We ran r²SCAN on B diffusion along the Σ3(111)[1-10] symmetric tilt GB in fcc Ir (remark: this method missed its lab check) and found that its diffusion barrier of interstitial B along [1-10] is 1.75 eV and its diffusion barrier of interstitial B along [11-2] is 1.75 eV.
We ran GGA-PBEsol on B diffusion along the Σ7 (21-30)[0001] symmetric tilt grain boundary in hcp Ru (remark: the same calculation in r2SCAN missed its lab check) and found that its diffusion barrier of interstitial B along [0001] is 1.24 eV and its diffusion barrier of interstitial B along [4-510] is 2.46 eV.